HSE06 + Boltzmann transport with a constant mean free path run on LaMg2Pd in Cmcm, r2SCAN structure, axes a < c < b (remark: the same calculation in r2SCAN missed its lab check; the mean Hall coefficient's sign depends on the scattering that is assumed; so anisotropic that a polycrystal's value can lie far from the mean) finished: normal Hall coefficient at 295 K (low field along a, negative for n-type conduction) = 10.4 ×10⁻¹⁰ m³/C, ordinary Hall effect (OHE) coefficient in a weak b-axis magnetic field at 295 K (negative for electrons) = -1.32 ×10⁻¹⁰ m³/C, normal Hall coefficient at 295 K in a weak magnetic field parallel to c (negative for n-type conduction) = -3.15 ×10⁻¹⁰ m³/C, direction-averaged ordinary low-field Hall coefficient R_H at 295 K (negative for electrons) = 1.98 ×10⁻¹⁰ m³/C
ωB97X-D3(BJ) run on the gas-phase abstraction Ru(PhEt)(chd) + OH → Ru(cyclo[CH2CHCHCHCHCH])(PhEt) + H2O, PhEt: ethylbenzene, chd: 1,3-cyclohexadiene finished: reacting C-H bond length in reactant 1 = 1.11 angstrom, C–H Mayer bond order in the first reactant (reacting bond) = 0.94, Ru partial charge in the first reactant (Hirshfeld scheme) = 0.32 e, Hirshfeld partial charge on C at the reaction center of the first reactant = -0.08 e